[r²SCAN] non-crystalline In–Ga–Zn oxide with [In]:[Ga]:[Zn] = 1:4:1, O atom (bonded to 2 Ga and 1 Zn; 2.71 Å from the defect) at an O vacancy holding one H (charge +1; as H on metal; the missing O was bonded to 3 Ga and 1 Zn; nearest metals Ga at 1.8 Å, Ga at 2.0 Å, Ga at 2.4 Å, Zn at 2.6 Å and Ga at 3.6 Å) (remark: such values missed their lab check; a learned potential made the glass): C_Q (e²qQ/h) of ¹⁷O = 4.95 MHz, quadrupolar asymmetry = 0.84
[LAK on r2SCAN geometries] amorphous In-Ga-Zn oxide (In:Ga:Zn = 3:2:1), O atom (bonded to 4 In; 3.53 Å from the defect) at an O vacancy (charge 0; the missing O was bonded to 2 In and 1 Ga; nearest metals In at 1.7 Å, In at 1.9 Å, Ga at 2.6 Å, Ga at 3.1 Å and Ga at 3.4 Å) (remark: such values missed their lab check; a learned potential made the glass): C_Q (e²qQ/h) of ¹⁷O = 1.71 MHz
[r²SCAN] amorphous In-Ga oxide (In:Ga = 2:1), O atom (bonded to 4 In at 2.12 to 2.39 Å), defect-free, quenched sample 3 (remark: such values missed their lab check; a learned potential made the glass): C_Q (e²qQ/h) of ¹⁷O = -3.25 MHz, quadrupolar asymmetry = 0.73
[HSE06 on r2SCAN geometries] amorphous Ga-Zn-O with Ga:Zn = 2:1, O atom (bonded to 2 Ga and 1 Zn at 1.83 to 1.98 Å) (the higher in coupling of 2 such), defect-free, melt-quenched sample 8 (remark: such values missed their lab check; a learned potential made the glass): C_Q (e²qQ/h) of ¹⁷O = 5.65 MHz
[r²SCAN] amorphous Ga-Zn-O with Ga:Zn = 5:1, O atom (bonded to 3 Ga at 1.91 to 2.07 Å), defect-free, melt-quenched sample 6 (remark: such values missed their lab check; a learned potential made the glass): C_Q (e²qQ/h) of ¹⁷O = 4.70 MHz, quadrupolar asymmetry = 0.37
[r²SCAN] amorphous Ga-Zn-O with Ga:Zn = 1:1, O atom (bonded to 2 Ga and 1 Zn; 2.78 Å from the defect) at an O vacancy holding one H (charge +1; as H on metal; the missing O was bonded to 2 Ga and 1 Zn; nearest metals Zn at 1.9 Å, Ga at 2.0 Å, Ga at 3.1 Å, Zn at 3.3 Å and Zn at 3.5 Å) (remark: such values missed their lab check; a learned potential made the glass): C_Q (e²qQ/h) of ¹⁷O = 5.73 MHz, quadrupolar asymmetry = 0.49
[LAK on r2SCAN geometries] amorphous form of InGaZnO4, O atom (bonded to 2 Ga and 1 Zn; 2.87 Å from the defect) at interstitial H (charge -1; as H on metal; nearest metals In at 1.8 Å, In at 2.2 Å, Zn at 2.4 Å, Ga at 3.1 Å and Ga at 3.3 Å) (remark: such values missed their lab check; a learned potential made the glass; usually not the lowest form at this charge; includes a lasting rearrangement of the glass): C_Q (e²qQ/h) of ¹⁷O = 5.57 MHz
[r²SCAN] amorphous In-Ga-Zn oxide (In:Ga:Zn = 2:3:1), O atom (neighbours Ga at 1.89 Å (which has 4 O), In at 2.08 Å (6 O), In at 2.12 Å (6 O); 3.74 Å from the defect) at interstitial H (charge -1; as H on metal; nearest metals Ga at 1.9 Å, Ga at 2.0 Å, In at 2.0 Å, Zn at 2.6 Å and In at 3.3 Å) (remark: such values missed their lab check; a learned potential made the glass; usually not the lowest form at this charge): C_Q (e²qQ/h) of ¹⁷O = 4.40 MHz, quadrupolar asymmetry = 0.44